Calculated properties

rev-vdW-DF2//r²SCAN+rVV10 run on clean TiN(100) surface, etch step *Ti + *NH2 + HCl(g) → *Ti-Cl + NH3(g) (HCl turning NH2 into NH3; once the site has reacted with 2 HCl), 1.16 nm² cell (remark: not checked against measurements; other bonds change too) finished: ΔE (separated reactants → separated products, best site) = -1.33 eV
rev-vdW-DF2 run on GaN(101̄0) surface with each top-layer Ga capped by one NH₂ and each top-layer N by one H, band of the bend of NH bonded to three Ga (2 modes per cell) at the reacting site after the step N-H* + SiMe3(NMe2) → N-SiMe3* + HNMe2, 1.0 nm² cell (remark: the product may have lower forms) finished: ω_harm (intensity-weighted mean) = 946 cm-1
PBEsol on r²SCAN geometries run on interstitially incorporated K in amorphous Pd₈₀Si₂₀, relaxed from the largest voids, mean over sites (remark: the same calculation in r2SCAN missed its lab check; a learned potential made the glass; single hops understate the barrier to diffusion) finished: minimum migration energy for one hop = 1.31 eV
optB88-vdW//rev-vdW-DF2 run on ZnCl(ads) on Zn-precovered Ru(0001) with an Zn areal density of 15.7 × 10^14 cm⁻², 1.02 nm² cell (remark: the same calculation in rev-vdW-DF2 missed its lab check on clean surfaces; an adsorbed state may be short-lived) finished: ΔΔE_ads vs. clean surface (positive = weaker binding) = 0.79 eV
LAK with a full core hole on r²SCAN geometries run on amorphous phase of In-Ga-Zn-O with 1:1:4 cation stoichiometry, O atom (neighbours Zn at 1.96 Å (which has 4 O), Zn at 2.00 Å (4 O), In at 2.13 Å (5 O), In at 2.19 Å (5 O)), defect-free, quenched sample 5, 1 eV broadening, energy scale calibrated to ZnO's measured peak (remark: not checked against measurements; a learned potential made the glass) finished: σ_peak (O K-edge absorption, 1st of 3 peaks) = 0.82 Mb, σ_abs at O K-edge peak 2 of 3 = 0.89 Mb, O K-edge absorption cross section at the 3rd of 3 peaks = 0.32 Mb
DFT-r2SCAN run on TiO2 (P42/mnm), cleavage on the (101) plane, rutile-type structure (remark: this method missed its lab check; may depend on the slab's thickness; leaves out plastic flow and lattice trapping) finished: minimum Griffith mode-I fracture toughness over crack-front directions = 0.75 MPa m^0.5, maximum Griffith mode-I fracture toughness over crack-front directions = 0.77 MPa m^0.5
DD-RSH-CAM run on zircon-type HfSiO₄, Pb-for-Si substitution (Pb_Si) (remark: spin-orbit coupling matters here, and is left out; the carriers may be the host's own; a charge may not be stable) finished: (+4/+3) defect level above the top of the valence band = 1.47 eV, (+4/+3) defect level below the bottom of the conduction band = 7.42 eV
r²SCAN on HSE06 geometries run on Si₂N₂O (Cmc2₁), P–P complex (P_Si–P_Si), charge -1, spin 1/2, about C1 symmetry, nucleus: O with 2 Si at 1.62 Å, 3.16 Å from the atom with the most spin (remark: this charge is never the stable one) finished: electric quadrupole interaction constant eQV_zz/h of O-17 = -5.31 MHz, net spin within the atom's Voronoi cell = 0.039 electrons
r²SCAN (VASP) run on AlN (F4̄3m), As substituting for Al at an intrinsic stacking fault (ISF) on (111), charge 0 (remark: not checked against measurements; a lower structure may be missing) finished: segregation energy at the site closest to the fault plane (negative = bound) = 0.124 eV, ΔE_seg (most favorable site near the fault, negative = segregation favored) = -0.159 eV, change in the fault energy per 1% of sites (of the Al sites, estimated for a dilute random solution) = 0.9 mJ/m²
DFT-HSE06 run on P21/c monoclinic phase of ZrO₂ with Ba dopants on 6.25% of cation sites and Nb co-dopants on 12.5%, stress-free, one quasi-random Zr26Nb4Ba2O64 cell (remark: not checked against measurements; the monoclinic phase is strongly distorted) finished: smallest pseudocubic lattice constant = 5.167 Å, intermediate edge length of the pseudocubic cell = 5.214 Å, longest edge of the pseudocubic cell = 5.437 Å
DFT-r2SCAN run on SiC (P6₃mc), Sc substituting for Si at the Si core of an intrinsic (vacancy-type) Frank partial, 4H polytype, Burgers vector 1/4[0001], line along ⟨11-20⟩, fault plane (0001), lowest core structure found, one defect per 12.3 Å of line (remark: this method missed its lab check in Si; the clean core has a lower form, which was corrected for) finished: defect–dislocation binding energy at EF = EV + 0.57 eV, positive for attraction = 3.34 eV, defect–dislocation binding energy at EF = EV + 1.74 eV, positive for attraction = 2.13 eV
DFT-r2SCAN run on HfO₂ (Pca2₁), C–H complex (C_O–Hᵢ), charge +3, at a 3-fold site of O, C1 symmetry, atom: the defect's C, with 1 H, 2 O and 3 Hf as neighbours finished: highest single-atom vibrational wavenumber with all other atoms frozen = 1023 cm-1, ν̃_E (intermediate-stiffness axis, all other atoms fixed) = 832 cm-1, lowest principal Einstein frequency of the atom with the rest of the lattice held fixed = 741 cm-1
r²SCAN+rVV10 run on NH₂- and NH-covered beta-phase Si₃N₄(0001) (6.0 and 6.0 per nm², respectively), C atom (in C4H10O2Sb; bonded to 2 H, O and C; one of 2 alike) of the adsorbed product of the step N-H* + Sb(OEt)3 → N-Sb(OEt)2* + EtOH, coverage 0.67 per nm² (remark: the product may have lower forms) finished: bond distance R(C–H) = 1.10 Å, bond distance R(C–O) = 1.43 Å, bond distance R(C–C) = 1.51 Å, z coordinate relative to the highest non-hydrogen atom of the slab without adsorbate = 2.0 Å
DFT-PBEsol run on zircon (ZrSiO₄), diffusion of the N_O-Va_O complex, path: the lowest for long-range travel, charge -1 (remark: a rival form or path lies close; not checked against measurements) finished: migration volume (positive if pressure raises the barrier) = 8.0 Å3, biaxial strain sensitivity of the activation energy for migration, (001) plane, tension positive = -76 meV/%, minimum strain derivative of the migration barrier over orientations, uniaxial stress along [100] (tensile strain positive) = -44 meV/%, upper limit over orientations of the slope of hopping barrier versus tensile strain, uniaxial loading along [100] = -28 meV/%
HSE06 on r²SCAN geometries run on amorphous phase of In-Ga-Zn-O with 2:1:1 cation stoichiometry, In atom (bonded to 6 O; 3.95 Å from the defect) at an O vacancy with one H 2.1 Å away (charge -1; as H on metal; the missing O was bonded to 2 In and 1 Ga; the metals nearest to the vacant site are Ga at 1.5 Å, In at 1.7 Å, In at 2.3 Å, Ga at 3.8 Å and In at 3.9 Å) (remark: such values missed their lab check, which had only other elements; a learned potential made the glass; metals trap two of the electrons, and in HSE06 such forms are almost never as stable as charge +1) finished: ¹¹⁵In nuclear quadrupole coupling constant (C_Q) = 113 MHz
r²SCAN molecular dynamics run on InGaZnO₄, O PKA, layered, Ga/Zn-ordered structure, axes b < a < c, bonded to 2 Ga and 2 Zn, 182-atom cell at 0 K, kicked along [-0.03 -1 -0.16], 44° from pointing at a bonded neighbour, on a line that passes 0.7 Å from the Ga atom 3.9 Å ahead (remark: this method missed its lab check in oxides; may be off, as a trajectory didn't conserve energy well; may depend on the k-points and the cell's size) finished: minimum recoil energy to leave any persistent lattice defect = 16.4 eV, Ed (Frenkel defect, not necessarily of the primary knock-on atom) = 16.4 eV